Simulation summary

## TiZr₅N₆ in P3̄m1
rMS-RPBEl results
density of states N(E) averaged over approximately EF ± 0.4 eV: 0.353 states/eV per atom

## Sr2PdPtSn6 in Amm2
optB86b-vdW results
density of states N(E) averaged over approximately EF ± 0.4 eV: 0.356 states/eV per atom

## ordered W₀.₇₅Mo₀.₂₅Ta₂ in Immm, at 16 GPa
N12 results
density of states N(E) averaged over approximately EF ± 0.4 eV: 0.883 states/eV per atom

## ordered Sc₂In₀.₅Ga₀.₅ in Amm2
optB86b-vdW results
density of states N(E) averaged over approximately EF ± 0.4 eV: 1.204 states/eV per atom

## Zn₃Pd₂Sc in P4mm
r²SCAN+D3(BJ)+SOC results
density of states N(E) averaged over approximately EF ± 0.4 eV: 0.403 states/eV per atom

## NbTiSe in P4/nmm
HSE06+D3(BJ) results
density of states N(E) averaged over approximately EF ± 0.4 eV: 0.456 states/eV per atom

## Al₄PtNi in P4/mmm
BEEF-vdW results
density of states N(E) averaged over approximately EF ± 0.4 eV: 0.419 states/eV per atom
ΔE_mix vs. Fm3̄m PtAl₂ and Fm3̄m NiAl₂: 4.246 meV per atom

## hexagonal tantalum diboride
HSE12s results
density of states N(E) averaged over approximately EF ± 0.4 eV: 0.293 states/eV per atom

## TiCuAg in P63/mmc
SCAN results
density of states N(E) averaged over approximately EF ± 0.4 eV: 0.688 states/eV per atom

## TaHf₂N₃ in C2/m
vdW-DF3-opt2 results
density of states N(E) averaged over approximately EF ± 0.4 eV: 0.332 states/eV per atom

## Al₄YSr in F4̄3m
AM05 results
density of states N(E) averaged over approximately EF ± 0.4 eV: 0.547 states/eV per atom

## Al₃In₂MgY₃La₃ in Imm2
r²SCAN+SOC results
density of states N(E) averaged over approximately EF ± 0.4 eV: 0.515 states/eV per atom
ΔE_mix vs. F4̄3m LaYInAl and F4̄3m LaYMgAl: -5.517 meV per atom

## BiCo₄In₄Sb₃ in P4̄3m, +1% uniaxial strain parallel to [110]
OFR2 results
density of states N(E) averaged over approximately EF ± 0.4 eV: 0.786 states/eV per atom

## ordered Ba₀.₅Sr₀.₅Fe₂PAs in Amm2
HISS+SOC results
density of states N(E) averaged over approximately EF ± 0.4 eV: 0.246 states/eV per atom
ΔE_mix vs. I4mm SrFe₂PAs and I4mm BaFe₂PAs: 8.017 meV per atom

## Nb₂CrCN₂ in Immm, biaxial ε∥ = -3%, (010) plane
PBEsol+SOC results
density of states N(E) averaged over approximately EF ± 0.4 eV: 0.483 states/eV per atom
maximum spin magnetic moment on a single atom: 2.080 μB
largest single-atom μ_orb (magnitude): 0.014 μB

## Cr₈Ta₃Hf in P4̄m2
r²SCAN-L results
density of states N(E) averaged over approximately EF ± 0.4 eV: 0.884 states/eV per atom